Simulation summary

| Compound | Symmetry | System | Theory | Remark | Heat of formation [eV per atom] |
|---|---|---|---|---|---|
| ZrSnS2Te2 | #6 | free-standing 2D crystal, number of layers: 1 | DFT (r2SCAN) | doubtful: it includes the strain energy of another functional's geometry | -0.8 |
| Al8PAs3Sb4 | #160 | - | WC | doubtful: it includes the strain energy of another functional's geometry | -0.3 |
| Sr6TiMnSn2O14 | #38 | - | DFT (PBEsol) | - | -2.6 |
| V2Mo | #139 | - | DFT (PBEsol) | - | -0.1 |
| SnAs4S7 | Cm | - | PET-MAD-S 1.6 (machine-learned potential) | doubtful: it relaxed to a cell whose proportions differ from the given one's by over 8% | -0.1 |
| 1T-PdSe2 | P-3m1 | sheet, 1 layer | PET-MAD-S 1.6 (machine-learned potential) | doubtful: it includes the strain energy of another functional's geometry | -0.2 |
| Cd3O2S | #9 | - | AM05 | doubtful: it includes the strain energy of another functional's geometry | -0.8 |
| CaOBr | #12 | - | r2SCAN+D3(BJ) | - | -2.3 |
| BeZnSi2As4 | #82 | - | hybrid DFT (HSE06) | - | -0.3 |
| Zr6AlAs2 | P-62m | - | DFT (r2SCAN) | - | -0.8 |
| FeCo2Ni2 | #160 | - | DFT (PBEsol) | - | 0.0 |
| CoAuCu4Sn6 | C2/m | - | SevenNet-0 (machine-learned potential) | - | -0.1 |
| BaIr2 | #212 | - | SevenNet-l3i5 (machine-learned potential) | - | -0.1 |
| Fe3Ni7 | #12 | - | PET-OMat-S (machine-learned potential) | - | -0.1 |
| Nb3Se | #223 | - | DFT (PBEsol) | - | -0.3 |
| TaPd | #123 | - | r2SCAN-L | doubtful: it includes the strain energy of another functional's geometry | -0.2 |